HSE gives AlNb2C MAX phase (P63/mmc, #194) a density of states within about 0.4 eV of the Fermi energy of 0.288 states/eV per atom. GGA-PBEsol predicts that a nickel dopant on a gold site in AuRu2Y5 (Fmmm, #69) (1 in 4) has a density of states within about 0.4 eV of the Fermi energy of 0.804 states/eV per atom.